Relaxed structures from a DFT study of Mg on Si's site next to O on C's site in SiC (P63mc)

They can include metastable forms and reference structures, such as a clean host or a free molecule. Learned potentials proposed many of the starting structures, and made any amorphous part.

A periodic cell (C199MgOSi199, charge -1, net moment 1 μB), relaxed in HSE06:
400
Lattice="15.3642 0 0 -7.6821 13.3058 0 0 0 20.1129" pbc="T T T"
Si 9.219 0.002 -0.001
Si 12.291 0.002 -0.001
Si -1.537 2.663 -0.001
Si 7.683 2.663 -0.001
Si 10.755 2.662 -0.001
Si -3.073 5.322 -0.001
Si -0.001 5.323 -0.002
Si 6.146 5.323 -0.002
Si 9.219 5.322 -0.001
Si -4.609 7.981 -0.002
Si -1.536 7.983 -0.001
Si 1.536 7.984 -0.001
Si 4.609 7.984 -0.001
Si 7.682 7.983 -0.001
Si -6.146 10.645 -0.002
Si -3.073 10.645 -0.002
Si 3.073 10.646 -0.001
C -0.003 0.003 1.878
C 3.073 0.003 1.881
C 6.148 0.003 1.878
C 9.22 0.002 1.883
C 12.29 0.002 1.883
C -1.538 2.663 1.884
C 1.535 2.665 1.88
C 4.611 2.665 1.88
C 7.683 2.663 1.884
C 10.755 2.662 1.885
C -3.073 5.323 1.885
C -0.001 5.325 1.883
C 3.073 5.326 1.881
C 6.147 5.325 1.883
C 9.219 5.323 1.885
C -1.536 7.983 1.883
C 1.536 7.985 1.884
C 4.609 7.985 1.884
C 7.682 7.983 1.883
C 10.755 7.981 1.881
C -6.146 10.646 1.883
C -3.072 10.646 1.883
C 0.002 10.646 1.88
C 3.073 10.646 1.884
C 6.144 10.646 1.88
Si 0 1.776 2.512
Si 3.073 1.779 2.51
Si 6.146 1.776 2.512
Si 9.218 1.775 2.515
Si 12.292 1.775 2.515
Si -1.536 4.436 2.515
Si 1.537 4.439 2.511
Si 4.609 4.439 2.511
Si 7.682 4.436 2.515
Si 10.755 4.436 2.515
Si -3.073 7.097 2.514
Si 0 7.098 2.514
Si 3.073 7.098 2.514
Si 6.146 7.098 2.514
Si 9.218 7.097 2.514
Si -4.609 9.755 2.507
Si -1.534 9.758 2.51
Si 1.536 9.759 2.514
Si 4.61 9.759 2.514
Si 7.679 9.758 2.51
Si -6.148 12.424 2.509
Si -3.071 12.424 2.509
Si 0.001 12.42 2.51
Si 3.073 12.42 2.514
Si 6.145 12.42 2.51
C -0.001 1.778 4.401
C 3.073 1.783 4.393
C 6.147 1.778 4.401
C 9.218 1.776 4.406
C 12.292 1.776 4.406
C -1.536 4.437 4.406
C 1.536 4.443 4.398
C 4.61 4.443 4.398
C 7.682 4.437 4.406
C 10.755 4.436 4.407
C -3.072 7.096 4.406
C 0 7.1 4.405
C 3.073 7.101 4.405
C 6.146 7.1 4.405
C 9.218 7.096 4.406
C -4.609 9.745 4.393
C -1.532 9.758 4.395
C 1.536 9.76 4.406
C 4.609 9.76 4.406
C 7.678 9.758 4.395
C -6.155 12.428 4.393
C -3.064 12.428 4.393
C 0.004 12.419 4.398
C 3.073 12.42 4.404
C 6.141 12.419 4.398
Si 6.151 0.001 5.019
Si 9.219 0 5.027
Si 12.291 0 5.027
Si 15.359 0.001 5.019
Si -1.534 2.661 5.03
Si 1.538 2.668 5.02
Si 4.607 2.668 5.02
Si 7.68 2.661 5.03
Si 10.755 2.661 5.029
Si -3.071 5.322 5.028
Si 0.001 5.325 5.027
Si 3.073 5.326 5.026
Si 6.145 5.325 5.027
Si 9.217 5.322 5.028
Si -4.609 7.982 5.024
Si -1.536 7.988 5.024
Si 1.536 7.987 5.027
Si 4.61 7.987 5.027
Si 7.682 7.988 5.024
Si -0.002 10.648 5.025
Si 3.073 10.647 5.028
Si 6.148 10.648 5.025
Si -6.137 10.652 5.008
Si -3.082 10.652 5.008
Si -4.609 13.304 5.023
C 9.22 0.001 6.911
C 12.29 0.001 6.911
C 3.073 0.064 6.923
C -1.535 2.661 6.915
C 1.534 2.68 6.892
C 4.612 2.68 6.892
C 7.681 2.661 6.915
C 10.755 2.661 6.914
C -3.073 5.322 6.914
C -0.001 5.328 6.911
C 3.073 5.329 6.911
C 6.147 5.328 6.911
C 9.218 5.322 6.914
C -4.609 7.984 6.916
C -1.537 7.984 6.913
C 1.535 7.988 6.914
C 4.61 7.988 6.914
C 7.682 7.984 6.913
C -3.036 10.62 6.902
C -0.001 10.648 6.915
C 3.073 10.647 6.914
C 6.147 10.648 6.915
C 9.182 10.62 6.902
C -1.529 13.3 6.894
C 7.675 13.3 6.895
Si -4.609 11.544 7.076
Si 7.682 0.884 7.548
Si 10.755 0.885 7.543
Si 13.828 0.884 7.548
Si 3.073 3.547 7.538
Si 9.217 3.546 7.544
Si 12.293 3.546 7.544
Si 0.003 3.554 7.546
Si 6.143 3.554 7.546
Si -1.535 6.21 7.541
Si 1.537 6.212 7.542
Si 4.609 6.212 7.542
Si 7.681 6.21 7.541
Si 10.755 6.206 7.543
Si -3.069 8.864 7.544
Si -0.002 8.875 7.542
Si 3.073 8.873 7.542
Si 6.148 8.875 7.542
Si 9.215 8.864 7.544
Si -1.538 11.539 7.542
Si 1.535 11.535 7.541
Si 4.61 11.535 7.541
Si 7.684 11.539 7.542
Si 1.503 0.918 7.556
Si 4.643 0.918 7.556
C 7.715 0.879 9.438
C 10.755 0.884 9.435
C 13.795 0.879 9.438
C 1.379 0.969 9.364
C 4.766 0.969 9.364
C 3.073 3.549 9.428
C 9.22 3.547 9.435
C 12.29 3.547 9.435
C -0.013 3.579 9.436
C 6.158 3.579 9.436
C -1.543 6.218 9.434
C 1.536 6.215 9.434
C 4.61 6.215 9.434
C 7.688 6.218 9.434
C 10.755 6.202 9.436
C -3.08 8.861 9.439
C -0.005 8.874 9.435
C 3.073 8.873 9.434
C 6.15 8.874 9.435
C 9.226 8.861 9.439
C -1.589 11.535 9.438
C 1.528 11.531 9.435
C 4.618 11.531 9.435
C 7.734 11.535 9.438
O -4.609 11.26 9.625
Si -0.001 0.031 10.049
Si 6.146 0.031 10.049
Si 1.522 2.651 10.039
Si 4.624 2.651 10.039
Mg -4.609 13.274 10.002
Si 9.227 0.001 10.058
Si 12.283 0.001 10.058
Si -1.533 2.659 10.051
Si 7.678 2.659 10.051
Si 10.755 2.658 10.054
Si -3.071 5.318 10.056
Si -0.004 5.331 10.055
Si 3.073 5.315 10.051
Si 6.15 5.331 10.055
Si 9.217 5.318 10.056
Si -1.533 7.979 10.06
Si 1.536 7.985 10.055
Si 4.609 7.985 10.055
Si 7.679 7.979 10.06
Si 10.755 7.964 10.066
Si -3.065 10.591 10.098
Si -0.018 10.648 10.058
Si 3.073 10.644 10.055
Si 6.163 10.648 10.058
Si 9.21 10.591 10.098
C -1.535 2.659 11.942
C 1.538 2.658 11.939
C 4.608 2.658 11.939
C 7.681 2.659 11.942
C 10.755 2.659 11.942
C -3.072 5.32 11.943
C 0 5.324 11.943
C 3.073 5.322 11.94
C 6.145 5.324 11.943
C 9.218 5.32 11.943
C -1.536 7.982 11.946
C 1.536 7.985 11.942
C 4.61 7.985 11.942
C 7.682 7.982 11.946
C 10.755 7.978 11.95
C -0.004 10.646 11.943
C 3.073 10.645 11.942
C 6.15 10.646 11.944
C -7.682 13.304 11.946
C -1.537 13.304 11.946
C 1.539 13.303 11.946
C 4.607 13.303 11.946
C -6.142 10.639 11.957
C -3.076 10.639 11.957
C -4.609 13.289 12.1
Si 3.073 1.747 12.575
Si 0.008 1.771 12.568
Si 6.138 1.771 12.568
Si 9.216 1.773 12.569
Si 12.294 1.773 12.569
Si -1.533 4.431 12.568
Si 1.538 4.425 12.564
Si 4.607 4.425 12.564
Si 7.679 4.431 12.568
Si 10.755 4.432 12.569
Si -3.071 7.091 12.574
Si 0.002 7.094 12.572
Si 3.073 7.093 12.567
Si 6.144 7.094 12.572
Si 9.216 7.091 12.574
Si -4.609 9.751 12.59
Si -1.534 9.756 12.58
Si 1.535 9.759 12.569
Si 4.61 9.759 12.569
Si 7.68 9.756 12.58
Si -6.131 12.434 12.594
Si -3.088 12.434 12.594
Si -0.006 12.424 12.571
Si 3.073 12.419 12.573
Si 6.152 12.424 12.571
C 0.001 1.772 14.466
C 3.073 1.789 14.482
C 6.144 1.772 14.466
C 9.218 1.774 14.463
C 12.292 1.774 14.463
C -1.536 4.434 14.462
C 1.536 4.437 14.462
C 4.61 4.437 14.462
C 7.682 4.434 14.462
C 10.755 4.434 14.462
C -3.072 7.095 14.466
C 0 7.096 14.464
C 3.073 7.097 14.461
C 6.145 7.096 14.464
C 9.218 7.095 14.466
C -4.609 9.756 14.476
C -1.535 9.754 14.469
C 1.536 9.757 14.462
C 4.609 9.757 14.462
C 7.68 9.754 14.469
C -6.165 12.406 14.491
C -3.054 12.406 14.491
C 0.003 12.418 14.465
C 3.073 12.418 14.465
C 6.142 12.418 14.465
Si 3.073 -0.001 15.069
Si 9.219 -0.001 15.083
Si 12.291 -0.001 15.083
Si -1.533 2.659 15.082
Si 1.539 2.662 15.087
Si 4.606 2.662 15.087
Si 7.679 2.659 15.082
Si 10.755 2.659 15.082
Si -3.072 5.319 15.083
Si 0.002 5.32 15.081
Si 3.073 5.32 15.08
Si 6.144 5.32 15.081
Si 9.217 5.319 15.083
Si -4.609 7.982 15.089
Si -1.535 7.981 15.086
Si 1.537 7.983 15.082
Si 4.608 7.983 15.082
Si 7.681 7.981 15.086
Si -3.068 10.645 15.097
Si 0.001 10.646 15.085
Si 3.073 10.645 15.083
Si 6.144 10.646 15.085
Si 9.214 10.645 15.097
Si -1.533 13.303 15.092
Si 7.679 13.303 15.092
C 3.073 -0.001 16.969
C 6.15 0.002 16.978
C 9.219 0.001 16.971
C 12.291 0.001 16.971
C 15.36 0.002 16.978
C -1.537 2.662 16.97
C 1.534 2.663 16.975
C 4.612 2.663 16.975
C 7.683 2.662 16.97
C 10.755 2.661 16.97
C -3.073 5.321 16.97
C 0 5.322 16.969
C 3.073 5.323 16.969
C 6.146 5.322 16.969
C 9.219 5.321 16.97
C -1.536 7.982 16.972
C 1.537 7.984 16.969
C 4.609 7.984 16.969
C 7.682 7.982 16.972
C 10.755 7.981 16.974
C -3.072 10.64 16.98
C 0 10.644 16.971
C 3.073 10.644 16.97
C 6.145 10.644 16.971
C 9.218 10.64 16.98
Si 1.538 0.887 17.597
Si 4.608 0.887 17.597
Si 7.683 0.889 17.601
Si 10.755 0.887 17.598
Si 13.827 0.889 17.601
Si -0.001 3.548 17.599
Si 3.073 3.548 17.598
Si 6.146 3.548 17.599
Si 9.218 3.547 17.598
Si 12.291 3.547 17.598
Si -1.536 6.208 17.598
Si 1.536 6.209 17.597
Si 4.609 6.209 17.597
Si 7.682 6.208 17.598
Si 10.755 6.207 17.599
Si -3.073 8.869 17.603
Si 0 8.87 17.598
Si 3.073 8.871 17.598
Si 6.145 8.87 17.598
Si 9.219 8.869 17.603
Si -4.609 11.534 17.6
Si -1.536 11.533 17.601
Si 1.537 11.533 17.598
Si 4.609 11.533 17.598
Si 7.682 11.533 17.601
C 1.536 0.888 19.49
C 4.61 0.888 19.49
C 7.685 0.889 19.491
C 10.755 0.888 19.49
C 13.825 0.889 19.491
C -0.002 3.55 19.491
C 6.148 3.55 19.491
C 9.219 3.549 19.49
C 12.291 3.549 19.49
C 3.073 3.55 19.49
C -1.537 6.209 19.49
C 1.536 6.21 19.489
C 4.61 6.21 19.489
C 7.683 6.209 19.49
C 10.755 6.208 19.49
C -3.073 8.869 19.493
C 0 8.871 19.49
C 3.073 8.871 19.49
C 6.146 8.871 19.49
C 9.219 8.869 19.493
C -4.609 11.532 19.491
C -1.535 11.532 19.491
C 1.537 11.533 19.49
C 4.609 11.533 19.49
C 7.681 11.532 19.491
Si -0.001 0.002 20.109
Si 3.073 0.002 20.11
Si 6.147 0.002 20.109
Si 1.536 2.662 20.11
Si 4.61 2.662 20.11
Si 3.073 5.323 20.11
Si 0.001 10.645 20.11
Si 6.145 10.645 20.11

A periodic cell (C199MgOSi199, charge +1, net moment 1 μB), relaxed in DD-r2SCAN (15.1% exact exchange):
400
Lattice="15.3472 0 0 -7.6736 13.2911 0 0 0 20.0951" pbc="T T T"
Si 0 0 -0.002
Si 3.069 0 -0.002
Si 6.138 0 -0.001
Si -1.535 2.659 -0.001
Si 1.535 2.658 -0.001
Si 4.603 2.659 -0.001
Si 7.674 2.659 -0.001
Si 10.743 2.658 -0.002
Si -4.605 7.973 -0.002
Si -1.535 7.974 -0.002
Si -6.139 10.633 -0.002
Si -3.07 10.632 -0.002
C 0 -0.001 1.885
C 3.069 -0.001 1.886
C 6.138 -0.001 1.885
C 9.208 0 1.882
C 12.277 0 1.882
C -1.536 2.658 1.883
C 1.535 2.658 1.886
C 4.602 2.658 1.887
C 7.673 2.658 1.884
C 10.742 2.658 1.883
C -3.07 5.316 1.883
C -0.001 5.317 1.882
C 3.069 5.318 1.881
C 6.138 5.317 1.883
C 9.208 5.316 1.883
C -1.535 7.974 1.884
C 1.534 7.975 1.883
C 4.603 7.975 1.883
C 7.673 7.975 1.884
C 10.742 7.973 1.884
C -6.139 10.633 1.886
C -3.07 10.632 1.886
C -0.001 10.632 1.883
C 3.069 10.633 1.883
C 6.138 10.632 1.883
Si -0.002 1.773 2.509
Si 3.068 1.769 2.512
Si 6.139 1.773 2.508
Si 9.208 1.772 2.509
Si 12.277 1.772 2.51
Si -1.535 4.43 2.51
Si 1.534 4.432 2.507
Si 4.603 4.433 2.507
Si 7.672 4.43 2.509
Si 10.742 4.429 2.509
Si -3.069 7.086 2.509
Si 0 7.088 2.509
Si 3.069 7.089 2.509
Si 6.137 7.089 2.508
Si 9.207 7.087 2.508
Si -4.605 9.744 2.506
Si -1.534 9.746 2.508
Si 1.535 9.746 2.509
Si 4.603 9.747 2.509
Si 7.672 9.746 2.508
Si -6.139 12.405 2.51
Si -3.071 12.405 2.508
Si 0.002 12.404 2.506
Si 3.069 12.405 2.508
Si 6.136 12.404 2.507
C -0.001 1.772 4.399
C 3.068 1.765 4.413
C 6.138 1.772 4.399
C 9.207 1.772 4.401
C 12.277 1.772 4.401
C -1.535 4.43 4.401
C 1.535 4.433 4.396
C 4.602 4.434 4.397
C 7.671 4.43 4.401
C 10.742 4.429 4.401
C -3.07 7.087 4.401
C 0 7.089 4.4
C 3.068 7.091 4.401
C 6.137 7.089 4.4
C 9.206 7.087 4.401
C -4.605 9.743 4.403
C -1.535 9.745 4.404
C 1.534 9.747 4.402
C 4.603 9.747 4.402
C 7.672 9.746 4.405
C -6.139 12.403 4.41
C -3.072 12.402 4.408
C 0.002 12.403 4.397
C 3.068 12.405 4.4
C 6.135 12.403 4.396
Si 6.145 -0.001 5.007
Si 9.209 0 5.018
Si 12.275 0 5.019
Si 15.338 0.001 5.013
Si -1.536 2.658 5.022
Si 1.531 2.664 5.017
Si 4.604 2.665 5.01
Si 7.673 2.658 5.019
Si 10.742 2.657 5.021
Si 0 5.316 5.019
Si 3.067 5.319 5.019
Si 6.137 5.317 5.018
Si 9.207 5.313 5.019
Si 12.278 5.313 5.02
Si -1.534 7.97 5.017
Si 1.534 7.975 5.02
Si 4.602 7.975 5.02
Si 7.671 7.971 5.017
Si 10.742 7.967 5.015
Si -3.068 10.627 5.005
Si 0.002 10.633 5.018
Si 3.068 10.634 5.02
Si 6.134 10.635 5.018
Si 9.205 10.628 5.006
Si -4.605 13.285 5.026
C 9.207 -0.001 6.904
C 12.274 -0.001 6.904
C -1.535 2.658 6.907
C 1.534 2.669 6.889
C 4.601 2.671 6.89
C 7.67 2.658 6.907
C 10.741 2.657 6.906
C -0.001 5.32 6.904
C 3.068 5.321 6.905
C 6.136 5.319 6.904
C 9.206 5.314 6.906
C 12.277 5.314 6.906
C -1.535 7.972 6.905
C 1.533 7.977 6.906
C 4.603 7.977 6.906
C 7.67 7.973 6.904
C 10.742 7.967 6.906
C -3.07 10.623 6.917
C -0.004 10.633 6.907
C 3.068 10.634 6.907
C 6.14 10.633 6.907
C 9.208 10.624 6.918
C -1.527 13.286 6.891
C 7.663 13.286 6.889
C -4.608 13.273 6.973
Si -4.605 11.48 7.441
Si 1.49 0.915 7.546
Si 4.633 0.91 7.503
Si 7.679 0.888 7.53
Si 10.741 0.886 7.533
Si 13.805 0.886 7.536
Si -0.002 3.549 7.538
Si 3.063 3.549 7.53
Si 9.207 3.542 7.535
Si 12.277 3.541 7.535
Si 6.139 3.551 7.531
Si -1.535 6.197 7.533
Si 1.532 6.204 7.534
Si 4.601 6.205 7.534
Si 7.671 6.198 7.532
Si 10.742 6.191 7.533
Si -3.068 8.837 7.525
Si 9.204 8.839 7.525
Si 0.001 8.859 7.533
Si 3.068 8.862 7.534
Si 6.135 8.861 7.533
Si -1.53 11.524 7.522
Si 1.535 11.521 7.532
Si 4.601 11.522 7.533
Si 7.665 11.529 7.522
C 4.814 1.012 9.347
O -4.597 11.294 9.336
C 7.687 0.887 9.423
C 10.735 0.886 9.424
C 13.783 0.883 9.426
C 1.387 0.978 9.355
C 9.207 3.543 9.425
C 12.273 3.544 9.425
C -0.016 3.575 9.426
C 3.063 3.553 9.421
C 6.15 3.568 9.423
C -1.543 6.208 9.423
C 1.531 6.21 9.425
C 4.602 6.209 9.425
C 7.676 6.205 9.423
C 10.74 6.196 9.424
C -3.077 8.846 9.419
C 9.213 8.847 9.419
C -0.006 8.863 9.425
C 3.067 8.864 9.425
C 6.141 8.864 9.424
C -1.575 11.522 9.419
C 1.525 11.519 9.425
C 4.608 11.52 9.424
C 7.708 11.528 9.415
Si -0.006 0.033 10.046
Si -1.536 2.662 10.046
Si 1.513 2.664 10.04
Si 10.741 2.658 10.049
Si -0.006 5.327 10.05
Si 3.064 5.324 10.048
Si 9.206 5.311 10.05
Si 12.277 5.311 10.049
Si 1.536 7.976 10.049
Si 4.6 7.978 10.048
Si 3.069 10.631 10.049
Si 6.138 10.633 10.049
Mg -4.622 13.265 10.007
Si 12.268 0.001 10.052
Si 4.604 2.707 10.066
Si 7.673 2.664 10.052
Si 6.137 5.332 10.052
Si 10.741 7.95 10.057
Si -1.526 7.961 10.052
Si 7.66 7.963 10.051
Si -3.007 10.555 10.067
Si 0.002 10.625 10.053
Si 9.134 10.559 10.063
Si -1.505 13.287 10.081
Si 1.542 13.287 10.056
C 0.005 0.002 11.93
C 9.209 -0.001 11.935
C 12.277 0 11.933
C -1.534 2.658 11.93
C 1.537 2.659 11.93
C 4.604 2.663 11.938
C 7.673 2.658 11.932
C 10.742 2.657 11.931
C -3.07 5.315 11.931
C -0.001 5.32 11.933
C 3.069 5.32 11.931
C 6.138 5.321 11.933
C 9.207 5.315 11.931
C -1.537 7.975 11.93
C 1.533 7.978 11.931
C 4.605 7.978 11.931
C 7.676 7.977 11.93
C 10.743 7.97 11.932
C -6.116 10.643 11.905
C -3.089 10.64 11.91
C -0.004 10.635 11.93
C 3.069 10.635 11.931
C 6.144 10.637 11.927
C -1.531 13.288 11.945
C -4.585 13.285 12.069
Si 0.005 1.775 12.561
Si 3.069 1.759 12.573
Si 6.137 1.777 12.567
Si 9.209 1.773 12.564
Si 12.28 1.773 12.562
Si -1.533 4.429 12.561
Si 1.535 4.427 12.56
Si 4.602 4.435 12.567
Si 7.672 4.431 12.563
Si 10.743 4.428 12.562
Si -3.068 7.082 12.565
Si 0.003 7.087 12.565
Si 3.069 7.09 12.562
Si 6.136 7.091 12.565
Si 9.206 7.083 12.564
Si -4.604 9.737 12.566
Si -1.532 9.743 12.561
Si 1.537 9.747 12.563
Si 4.604 9.749 12.561
Si 7.671 9.748 12.558
Si -6.12 12.429 12.573
Si -3.079 12.421 12.589
Si 0.004 12.407 12.572
Si 3.072 12.406 12.566
Si 6.144 12.413 12.562
C 10.743 4.43 14.45
C -3.07 7.088 14.45
C 3.07 7.091 14.45
C 9.209 7.088 14.45
C -4.603 9.749 14.448
C -1.538 9.747 14.445
C 1.534 9.748 14.449
C 4.606 9.749 14.448
C 7.679 9.749 14.442
C 6.138 12.407 14.45
C 0.002 1.772 14.452
C 3.07 1.786 14.468
C 6.137 1.771 14.455
C 9.208 1.773 14.451
C 12.278 1.773 14.45
C -1.535 4.431 14.45
C 1.534 4.433 14.451
C 4.605 4.434 14.453
C 7.673 4.431 14.451
C 0 7.09 14.451
C 6.14 7.091 14.451
C -6.149 12.397 14.464
C -3.051 12.393 14.475
C 0.004 12.405 14.455
C 3.07 12.406 14.452
Si -0.001 0 15.077
Si 3.072 0.001 15.066
Si 9.211 0.001 15.075
Si 12.279 0.002 15.073
Si -1.533 2.658 15.072
Si 1.536 2.662 15.078
Si 4.602 2.662 15.08
Si 7.673 2.658 15.074
Si 10.744 2.658 15.073
Si -3.069 5.314 15.073
Si 0 5.316 15.072
Si 3.068 5.318 15.073
Si 6.139 5.318 15.074
Si 9.208 5.315 15.073
Si -4.604 7.974 15.073
Si -1.535 7.973 15.072
Si 1.535 7.975 15.073
Si 4.604 7.977 15.072
Si 7.675 7.975 15.071
Si -6.139 10.636 15.078
Si -3.066 10.633 15.083
Si 0.001 10.634 15.073
Si 3.07 10.635 15.073
Si 6.14 10.637 15.07
Si -1.53 13.29 15.084
C -0.001 0.001 16.96
C 3.07 0 16.956
C 6.142 0.002 16.964
C 9.209 0.001 16.957
C 12.279 0.001 16.956
C -1.535 2.659 16.956
C 1.533 2.66 16.961
C 4.606 2.66 16.962
C 7.674 2.659 16.957
C 10.743 2.659 16.955
C -3.07 5.317 16.955
C 0 5.317 16.956
C 3.069 5.317 16.956
C 6.14 5.318 16.956
C 9.208 5.317 16.955
C -4.604 7.975 16.955
C -1.535 7.975 16.954
C 1.535 7.975 16.955
C 4.604 7.976 16.954
C 7.674 7.976 16.953
C -6.138 10.63 16.959
C -3.07 10.629 16.962
C -0.001 10.632 16.955
C 3.07 10.633 16.955
C 6.141 10.633 16.953
Si 1.536 0.887 17.584
Si 4.604 0.887 17.586
Si 7.675 0.888 17.588
Si 10.744 0.887 17.584
Si 13.813 0.887 17.586
Si 0 3.545 17.586
Si 3.069 3.545 17.586
Si 6.139 3.545 17.587
Si 9.209 3.545 17.584
Si 12.278 3.544 17.584
Si -1.535 6.202 17.583
Si 1.534 6.203 17.583
Si 4.604 6.203 17.583
Si 7.674 6.203 17.583
Si 10.743 6.202 17.583
Si -3.07 8.859 17.587
Si 0 8.86 17.583
Si 3.069 8.861 17.583
Si 6.139 8.861 17.582
Si 9.209 8.86 17.586
Si -4.604 11.52 17.585
Si -1.535 11.519 17.586
Si 1.535 11.519 17.583
Si 4.605 11.52 17.582
Si 7.674 11.52 17.584
C 1.535 0.886 19.476
C 4.604 0.886 19.477
C 7.674 0.887 19.477
C 10.743 0.886 19.474
C 13.812 0.886 19.476
C -0.001 3.545 19.476
C 3.069 3.545 19.476
C 6.139 3.545 19.477
C 9.208 3.545 19.474
C 12.277 3.544 19.474
C -1.535 6.203 19.473
C 1.534 6.203 19.473
C 4.604 6.203 19.473
C 7.674 6.203 19.473
C 10.743 6.202 19.474
C -3.07 8.859 19.476
C -0.001 8.86 19.473
C 3.069 8.861 19.473
C 6.139 8.861 19.472
C 9.208 8.86 19.476
C -4.604 11.519 19.476
C -1.535 11.518 19.476
C 1.534 11.519 19.473
C 4.604 11.519 19.473
C 7.674 11.519 19.475
Si 9.209 0 20.093
Si 12.278 0 20.093
Si -3.07 5.316 20.093
Si -0.001 5.317 20.093
Si 3.069 5.318 20.092
Si 6.139 5.317 20.093
Si 9.208 5.316 20.093
Si 1.535 7.975 20.093
Si 4.604 7.975 20.092
Si 7.673 7.975 20.093
Si 0 10.632 20.093
Si 3.069 10.633 20.092
Si 6.139 10.632 20.092
